Simulation summary

MgCd2ZnO4 [Amm2] was studied in PBEsol, where its longest distance from O to its first shell of neighbours equals 2.193 Å.

monoclinic Ge2Bi2SeSTe3 [Cm] (external pressure of 4 GPa) was studied in PBEsol, where its longest distance from Ge to its first shell of neighbours equals 3.030 Å and its change in volume equals -8.572 %.

Within PET-OMat-S (machine-learned potential), trigonal Sn4Ge2Se3Te3 [P3m1] is found to have a lowest optical phonon at the zone centre (negative if imaginary) of 25.77 cm⁻¹.

orthorhombic GeSi5 [Pmma] (-2.4% strain along the [010] axis, no transverse cell relaxation) was studied in GFN1-xTB (tight binding) (remark: doubtful: the gap is so narrow that the bands may be inverted), where its hole mass (harmonic mean over directions) equals 0.279 m_e.